First-principles data

1. bare Ru(0001) vs. a-HfO₂ (6.7 OH/nm²), initial uptake of HfCl4 after the inhibitor N,N-dimethylaniline (100 Pa; a full layer wherever it stays), 10 Pa precursor partial pressure: transition-state theory on r²SCAN+rVV10 (no better than guessing on published processes) (remark: this method missed its lab check on sticking probabilities; first steps on ideal surfaces, not a film's selectivity; one patch of a glass that a learned potential made; the limits are for a further step that takes 1 s or no time; this approach missed its lab check on selectivity; uptake on HfO2 may be too high; uptake on Ru(0001) is rough) lower estimate of log10 of the relative uptake rate, Ru(0001) vs. HfO₂, at T = 150 °C -17.2, lower estimate of log10 of the relative uptake rate, Ru(0001) vs. HfO₂, at T = 250 °C -17.2, lower estimate of log10 of the relative uptake rate, Ru(0001) vs. HfO₂, at T = 350 °C -17.1, orders of magnitude by which uptake on Ru(0001) is faster than on HfO₂ at 150 °C, upper limit -15.8, orders of magnitude by which uptake on Ru(0001) is faster than on HfO₂ at 250 °C, upper limit -13.5, orders of magnitude by which uptake on Ru(0001) is faster than on HfO₂ at 350 °C, upper limit -11.9